DFT results

## Pb5CdTe6 in P-3m1, at 2 GPa
GFN1-xTB (tight binding) results
volume: 29 Å³/atom

## Ni6AlTe2 in I4mm, +3% uniaxial strain along [001]
DFT-r2SCAN results
lattice constant a: 3.660 Å
lattice constant c: 19.38 Å
density: 8.116 g/cm³
mean distance to the nearest neighbour: 2.497 Å
shortest distance from Ni to its first shell of neighbours: 2.474 Å
longest distance from Ni to its first shell of neighbours: 2.779 Å